Sn2CoGe in Cmce, No. 64 | r²SCAN | magnetic moment: 0.00 μ_B/atom